First-principles data

HISS run on an O vacancy with 2 La in place of 2 Hf beside it near the interface of orthorhombic HfO2(100) on amorphous SiO2, 0.7 Å into the orthorhombic HfO2 from interface 1 (remark: one site in one model; a metastable level in HSE06; includes a wider rearrangement of the stack; the same calculation in HSE06 missed its lab check) finished: transition level above valence band of orthorhombic HfO2 (0/-1) = 6.70 eV, transition level above valence band of orthorhombic HfO2 (-1/-2) = 5.75 eV